First-principles data

Calculations on a free-standing (001) slab of polar orthorhombic (Pca21) ZrO2 with 6 cation layers (polar along c, each face carrying 4 H2O per 27 Å² cell, with 1 H⁺ fewer on the positive face and 1 more on the negative face) with r2SCAN+rVV10 (remark: not checked against measurements) yield an avg. O bond length (O CN = 3, negative polar face) of 2.12 angstrom, a mean net atomic charge from Bader analysis for oxygen bonded to 3 cations on the face at the negative end of the polarisation of -1.33 e, an average M–OH bond length for OH attached to 1 metal center at the P− surface of 2.17 angstrom, an average net Bader charge of 1-fold cation-coordinated OH at the negative polar surface of -0.69 e, an average M–(μ_2-OH) bond length at the P− surface of 2.17 angstrom and an average Bader charge q_B of OH bridging 2 cations on the negatively polarised face of -0.69 e.
Calculations on a free-standing Hf0.5Zr0.5O2 slab (parent phase: monoclinic P21/c, orientation: (010), cation layers: 6) (alternating Hf/Zr layers, coverage of 2 NH3 per 27 Å² surface cell on each side) with r2SCAN+rVV10 (remark: not checked against measurements; sensitive to the arrangement of H) yield an avg. O bond length (O CN = 3, higher-E_vac side) of 2.13 angstrom, a Bader charge averaged over O atoms bound to 3 cations on the face of higher vacuum level of -1.33 e, a mean bond length of OH with 2 nearest-neighbour cations at the face of higher vacuum energy of 2.20 angstrom and a mean QTAIM charge of OH bonded to 2 cations at the surface with the higher vacuum energy level of -0.72 e.
With r2SCAN+rVV10, we obtain for a substrate-free HfO2 film 6 cation layers thick, cut parallel to the (100) plane of the non-polar Pbcn crystal (reference cell for hkl: 4.9 × 5.7 × 5.2 Å, adsorbate loading per face: 2 H2O per 30 Å²) (remark: not checked against measurements) a mean surface M–(μ_3-O) bond distance of 2.10 angstrom, a mean net Bader charge of surface O coordinated to 3 metal atoms of -1.33 e, a mean surface M–(μ_1-OH) distance of 2.00 angstrom, a net Bader charge averaged over surface OH units each bonded to 1 metal ion of -0.67 e, an average M–OH bond length for surface OH coordinated to 2 cations of 2.11 angstrom and a ⟨q_Bader⟩ of μ_2-OH at the surface of -0.67 e.